Calculated properties

an O vacancy near the interface of Al2SiO5 on GaN(0001), 1.1 Å into the amorphous Al2SiO5 from interface 2, the N face, (000-1), of GaN against Al2SiO5, at a site bonded to 2 Al + 1 Si
functional: TASK
remark: one site in one model; shallow levels aren't counted; a lower structure may be missing
energetically favoured charge state with EF at the top of the GaN valence band: 2 e
charge state with the lowest formation energy for EF at the CBM of GaN: 0.00 e

an O vacancy with added H near the interface of SiO2 on the polar faces of GaN, 1.2 Å into the amorphous SiO2 from interface 1, the Ga face, (0001), of GaN against SiO2
functional: r2SCAN
remark: one site in one model; shallow levels aren't counted; the passivant doesn't stay bonded at the defect; includes a wider rearrangement of the stack
energetically favoured charge state with EF at the top of the GaN valence band: 3 e
charge state with the lowest formation energy for EF at the CBM of GaN: -1 e

Si2=N• dangling bond near the Si3N4/polar GaN interfaces, Si3N4/GaN interface #1 (Ga-polar, (0001)), 5.4 Å on the amorphous Si3N4 side
functional: HISS
remark: one site in one model; shallow levels aren't counted
energetically favoured charge state with EF at the top of the GaN valence band: 1 e
charge state with the lowest formation energy for EF at the CBM of GaN: -1 e

C on Ga's site with added H near the interface of Al2O3 on GaN(0001), at a depth of 5.9 Å in GaN, measured from interface 1 between its Ga face (0001) and Al2O3
functional: HSE06
remark: one site in one model; shallow levels aren't counted; the passivant doesn't stay bonded at the defect
energetically favoured charge state with EF at the top of the GaN valence band: 2 e
charge state with the lowest formation energy for EF at the CBM of GaN: 0.00 e